Computed values

formula	symmetry	case	functional	transverse elastic wave velocity in the polycrystal [km/s]	elastic Debye temperature θ_D [K]
ScLiAlSn	Pmmm	-	HSE06 hybrid DFT	3.568	438.3
FeCo3	P6_3/mmc	-	DFT (PBEsol)	2.937	447.2
TiCr2Ag9	P4/mmm	in the unit cell of TiCr2Pt9	r2SCAN meta-GGA	2.043	280.0
Be2GeSiAs4	P1	-	PET-OMAD-S (machine-learned potential)	3.244	399.4